DFT results

Sn₆Mg₆Sr in Immm by r2SCAN meta-GGA → DOS at the Fermi level (SOC included) 0.45 per eV per atom
GaScLa₂O₆ in P2₁/c by HSE06 hybrid DFT → calculated smallest direct band-gap energy E_g,dir 6.15 eV, calculated electronic band gap E_g with SOC included 6.15 eV